Simulation summary

Within DFT-LDA, Ag substituting for Ni in RuPt2NiAl4 [I4/mmm] (1 in 4) is found to have a density of electronic states g(E) within roughly 0.4 eV on either side of the Fermi level of 0.340 states/eV per atom.
Within r2SCAN meta-GGA, a (1 0 0)-oriented surface of NaAgF$_{2}$ [C2/m] (film thickness 13.6 Å) is found to have a CBM depth below vacuum of 3.68 eV.
A Ca-for-Sr substitution in SrMg$_{11}$Pt [C2/m] (1 out of 4) was studied in r2SCAN meta-GGA, where its substitution energy equals 0.10 eV.
NbV2Ga3F18 [P-1] was studied in DFT (PBEsol), where its ⟨d$_{NN}$⟩ equals 1.903 angstrom and its Nb–neighbour distance averaged over the 6 closest atoms equals 1.906 angstrom.
Co$_{7}$Pd [P-6m2] was studied in PBEsol+DMFT, where its largest long-lived d-shell local moment in the paramagnetic state equals 0.948 μ_B and its largest instantaneous d-shell magnetic moment equals 1.675 μ_B.
Within HSEsol, a neutral Cu interstitial in Ge3Sb2SeTe5 [Cm] (33-atom cell) is found to have a density of electronic states g(E) within roughly 0.4 eV on either side of the Fermi level of 0.305 states/eV per atom.
Within MS-PBEl, a Fe-for-Cr substitution in TaCrGa [C2/m] (1 out of 12) (remark: doubtful) is found to have a density of electronic states g(E) within roughly 0.4 eV on either side of the Fermi level of 0.765 states/eV per atom, a spin polarization around the Fermi energy of 2.41 %, a cell spin magnetic moment of 4.071 μ_B and a max. atomic spin moment m$_{s}$ of 2.150 μ_B.
Al5As4Sb [Cm] was studied in DFT-LDA, where its computed max. energy gap near E$_{F}$ equals 1.002 eV and its computed HOMO-LUMO energy gap ΔE$_{HL}$ equals 1.002 eV.
Within DFT (PBEsol), a Zn-for-Ga substitution (site 3 of 3) in Y$_{2}$Au$_{3}$Ga$_{4}$Al [C222] (1 out of 12) is found to have a substitution energy of 0.38 eV.
Within PET-OMat-S (machine-learned potential), BaPb4S5 [Immm] is found to have a formation enthalpy of -0.85 eV atom⁻¹.
A (1 0 0)-oriented surface of YFe$_{4}$Ge$_{2}$ [P4$_{2}$/mnm] (film thickness 10.7 Å) was studied in r2SCAN meta-GGA (remark: doubtful: it includes the strain energy of another functional's geometry), where its surface formation energy equals 1.78 J m⁻².
Within DFT (PBEsol), a Fe-for-Cu substitution (site 1 of 3) in La$_{2}$AuCu$_{4}$Sn$_{3}$ [C222] (1 out of 12) is found to have a density of electronic states g(E) within roughly 0.4 eV on either side of the Fermi level of 0.517 states/eV per atom, a spin polarization around the Fermi energy of -7.82 %, a cell spin magnetic moment of 2.345 μ_B and a max. atomic spin moment m$_{s}$ of 2.263 μ_B.
Within HSE06 hybrid DFT, a neutral Ca vacancy in BaCaCuBiO5 [P4mm] (36-atom cell, from the pure elements) (remark: doubtful: it includes the strain energy of another functional's geometry) is found to have a formation energy of 6.69 eV.
W$_{2}$S$_{2}$TeSe [Imm2] was studied in r2SCAN+D3(BJ), where its electron effective mass m* equals 0.40 m_e.
A (10-10)-oriented surface of CoAuSn$_{6}$ [R-3] (film thickness 9.1 Å) was studied in DFT (PBEsol) (remark: doubtful), where its density of electronic states g(E) within roughly 0.2 eV on either side of the Fermi level equals 0.490 states/eV per atom.
A (110) slab of MnNi$_{2}$Al$_{3}$ (approximately 8 Å thick, with In on the outermost Al sites) was studied in DFT (PBEsol), where its computed bandgap equals 0.00 eV.
Within HSE06 hybrid DFT, a neutral Mo vacancy (next to 8 Mo) in ordered W$_{0.375}$Mo$_{0.625}$ [Im-3m] (32-atom simulation cell) is found to have a density of electronic states g(E) within roughly 0.4 eV on either side of the Fermi level of 0.441 states/eV per atom.
Within MEAM (force field), a (0 1 0)-oriented surface of CoCu$_{7}$ [P2$_{1}$/m] (film thickness 3.7 Å) is found to have a surface formation energy of 1.45 J m⁻².
Within r2SCAN meta-GGA, a (11-20)-oriented surface of ordered W$_{0.5}$Mo$_{0.5}$Ge [P-6m2] (film thickness 9.5 Å) is found to have a ⟨d$_{NN}$⟩ of 2.521 angstrom, a z$_{max}$ − z$_{min}$ of the slab's atomic positions of 8.871 angstrom and a minimum distance between any two atoms of 2.372 angstrom.
Within HSE06 hybrid DFT, a (10-10) film of TiCu2 (about 7 Å thick, with Ir for the outermost Cu) is found to have a density of electronic states g(E) within roughly 0.2 eV on either side of the Fermi level of 0.604 states/eV per atom.
Within r2SCAN meta-GGA, a Bi-for-Mn substitution in Mn$_{2}$V$_{3}$O$_{8}$ [C2/m] (1 out of 4) is found to have a lattice parameter a of 10.82 angstrom, a lattice parameter b of 5.899 angstrom, a c lattice constant of 4.918 angstrom, an average distance from the dopant site to its 6 nearest neighbors of 2.336 angstrom and a ΔV$_{atom}$/V$_{atom}$ of 4.966 %.
The (010) surface of Mg2C3 [C2/m] (7.0 Å film) was studied in HSE03, where its CBM depth below vacuum equals 2.28 eV.
ScTi$_{3}$AsP [Amm2] was studied in DFT (PBEsol), where its density of electronic states g(E) within roughly 0.4 eV on either side of the Fermi level equals 0.769 states/eV per atom and its mixing enthalpy with respect to I4mm ScTi$_{3}$As$_{2}$ and I4mm ScTi$_{3}$P$_{2}$ equals 8.781 meV atom⁻¹.
The (010) surface of TiV6Mo5 [Cmmm] (19.4 Å film) was studied in HSE06 hybrid DFT, where its electron work function equals 4.80 eV.